Calculated properties

When the (1 0 0) surface plane of Ba1 F4 H2 O2 Te1 [Pmn21, No. 31] (4.1-Å-thick slab) is calculated with HSE06, the surface energy is 0.2 J/m².
When the (11-20) surface plane of Au1 In2 Ni1 [P-3m1, No. 164] (4.2-Å-thick slab) is calculated with AM05 (remark: doubtful: it includes the strain energy of another functional's geometry), the surface energy is 1.1 J/m².
We ran BEEF-vdW on the (1 0 0) surface plane of Cd2 Hg2 Te5 Zn1 [I-4m2, No. 119] (4.5-Å-thick slab) (remark: doubtful: it includes the strain energy of another functional's geometry) and found that its surface energy is 0.2 J/m².
We ran MS1 on the (0 0 1) surface plane of Br2 In1 [Pnna, No. 52] (10.3-Å-thick slab) (remark: doubtful: it includes the strain energy of another functional's geometry) and found that its surface energy is 0.0 J/m².
We ran PBEsol on the (100) surface of TaAsTe [Immm] (3.6 Å film) and found that its surface energy is 1.0 J/m².
We ran mBEEF on the (1 0 0) surface plane of Al1 Pt2 [Pnma, No. 62] (10.8-Å-thick slab) (remark: doubtful: it includes the strain energy of another functional's geometry) and found that its surface energy is 2.0 J/m².
We ran vdW-DF-C09 on the (1 0 1) surface plane of As1 Co1 Nb4 [P4/mcc, No. 124] (7.8-Å-thick slab) (remark: doubtful: it includes the strain energy of another functional's geometry) and found that its surface energy is 2.6 J/m².
When the (001) surface of YPo [Fm-3m] (15.6 Å film) is calculated with r2SCAN+rVV10, the surface energy is 0.3 J/m².
When the (1 0 0) surface plane of Ni6 Sn1 Te2 [I4mm, No. 107] (5.6-Å-thick slab) is calculated with optB88-vdW (remark: doubtful: it includes the strain energy of another functional's geometry), the surface energy is 1.1 J/m².
When the (11-20) surface plane of Cr1 Rb1 Se2 [P-3m1, No. 164] (7.6-Å-thick slab) is calculated with LDA (remark: doubtful: it includes the strain energy of another functional's geometry), the surface energy is 0.6 J/m².
When the (11-20) surface plane of Ca1 Ni2 Sb2 Zr1 [R3m, No. 160] (6.5-Å-thick slab) is calculated with SevenNet-l3i5 (machine-learned potential), the surface energy is 1.0 J/m².
When the (1 0 0) surface plane of Cd5 S1 Te4 [I-4m2, No. 119] (4.5-Å-thick slab) is calculated with MACE-MPA-0 (machine-learned potential), the surface energy is 0.2 J/m².
When the (0 1 0) surface plane of Cu2 S3 Sn1 [Imm2, No. 44] (22.8-Å-thick slab) is calculated with LDA (remark: doubtful: it includes the strain energy of another functional's geometry), the surface energy is 0.5 J/m².
When the (10-10) surface plane of In2 Rh1 [P-62m, No. 189] (12.8-Å-thick slab) is calculated with HSE06 (remark: doubtful: it includes the strain energy of another functional's geometry), the surface energy is 1.0 J/m².
When the (1 0 0) surface plane of Al1 As3 B1 Ga1 [Imm2, No. 44] (7.5-Å-thick slab) is calculated with vdW-DF3-opt2 (remark: doubtful: it includes the strain energy of another functional's geometry), the surface energy is 0.8 J/m².
When the (010) surface of Y2FeNiGe4 [Amm2] (10.2 Å film) is calculated with MACE-MPA-0 (machine-learned potential) (remark: doubtful: the cells may differ in a second way, such as a distortion that only some of them made, so their differences needn't come from the stated change), the surface energy is 1.2 J/m².
We ran HISS on the (11-20) surface of FeCo7 [P-6m2] (3.7 Å film) (remark: doubtful: it includes the strain energy of another functional's geometry) and found that its surface energy is 1.3 J/m².
We ran r2SCAN on the (11-20) surface of Co2Pd3Ni [P3m1] (5.3 Å film) and found that its surface energy is 1.9 J/m².
We ran vdW-DF-cx on the (1 0 1) surface plane of Nb2 Ta1 W3 [P4/mmm, No. 123] (12.2-Å-thick slab) (remark: doubtful: it includes the strain energy of another functional's geometry) and found that its surface energy is 3.7 J/m².
We ran HSE06 on the (0 1 0) surface plane of Ag1 Ni3 Sn3 [Cm, No. 8] (4.1-Å-thick slab) (remark: doubtful: it includes the strain energy of another functional's geometry) and found that its surface energy is 1.1 J/m².
When the (100) surface of Ti5Ge [Cmmm] (5.8 Å film) is calculated with PBEsol, the surface energy is 1.9 J/m².
We ran r2SCAN on the (1 1 0) surface plane of Mo3 Ta1 Ti1 [Fmm2, No. 42] (10.4-Å-thick slab) and found that its surface energy is 2.9 J/m².
When the (1 0 0) surface plane of Au3 Ba1 Ge1 [I4mm, No. 107] (9.5-Å-thick slab) is calculated with PET-OMAD-S (machine-learned potential), the surface energy is 0.7 J/m².
When the (110) surface of Fe2AlSi [P4/mmm] (11.8 Å film) is calculated with MACE-MPA-0 (machine-learned potential), the surface energy is 1.8 J/m².
When the (010) surface of WRh5 [Amm2] (8.2 Å film) is calculated with HSE06 (remark: doubtful: it includes the strain energy of another functional's geometry), the surface energy is 2.8 J/m².
We ran PBEsol on the (1 0 1) surface plane of Pt5 W1 Zn4 [P4/mmm, No. 123] (8.3-Å-thick slab) and found that its surface energy is 2.1 J/m².
We ran r2SCAN+D3(BJ) on the (1 0 0) surface plane of Au1 Ga1 Mg6 [I4/mmm, No. 139] (4.9-Å-thick slab) and found that its surface energy is 0.8 J/m².
When the (0 0 1) surface plane of Na2 O3 Ti1 [C2/c, No. 15] (7.5-Å-thick slab) is calculated with PBEsol, the surface energy is 0.9 J/m².
We ran HSE06 on the (0 0 1) surface plane of Ta1 Ti1 [P4/nmm, No. 129] (6.4-Å-thick slab) (remark: doubtful: it includes the strain energy of another functional's geometry) and found that its surface energy is 1.5 J/m².
When the (1 1 1) surface plane of Cr1 V1 [Fd-3m, No. 227] (10.0-Å-thick slab) is calculated with MS-B86bl (remark: doubtful: it includes the strain energy of another functional's geometry), the surface energy is 3.4 J/m².
We ran rSCAN on the (100) surface of Ba2MgB2S6 [C2/m] (5.0 Å film) (remark: doubtful: it includes the strain energy of another functional's geometry) and found that its surface energy is 0.5 J/m².
When the (1 0 0) surface plane of Al2 Ni2 Sc1 [P4/nmm, No. 129] (7.6-Å-thick slab) is calculated with LDA (remark: doubtful: it includes the strain energy of another functional's geometry), the surface energy is 1.8 J/m².